{"compound": "Pd2Ta5", "space_group": "I4/mmm", "method": "r2SCAN meta-GGA", "electronic density of states near the Fermi level (within about 0.2 eV) [states/eV per atom]": 0.796}
{"compound": "SiGeO4", "space_group": "P1", "system": "ε_biax = -0.5% in the (100) plane", "method": "DFT (PBEsol)", "static k value": 5.6}